DFT results

We ran r2SCAN's bands fitted to HSE06's (with spin-orbit coupling) on Bi$_6$MoO$_{12}$ [R-3, no. 148] and found that its energy gap E$_g$ of the band structure used, at the HSE06+SOC level is 2.44 eV.
When Na2UTeO7 [Imma] (temperature: 900, bands: hse06, carriers: electrons, doping: 19) is calculated with r2SCAN's bands fitted to HSE06's (with spin-orbit coupling), the energy gap E$_g$ of the band structure used, at the HSE06+SOC level is 3.39 eV.